Computed values

An In atom (bonded to 5 O; 2.87 Å from the defect) at an O vacancy (charge +2; the missing O was bonded to 2 In and 1 Zn; nearest metals Zn at 2.8 Å, In at 2.9 Å, Zn at 3.2 Å, In at 3.3 Å and Ga at 3.6 Å) in amorphous InGaZnO4 of low density (5.53 g/cm³) was studied in DFT-r2SCAN (remark: not checked against measurements; a learned potential made the glass; without the cell's charged background, about 0.2 eV higher per unit of positive charge; with the core hole its sign may differ), where its ΔE_B(In 1s, initial state) with respect to the pristine-film In average equals 0.10 eV and its initial-state In 1s core-level shift (CLS) from the same atom's binding energy in the pristine structure equals 0.18 eV.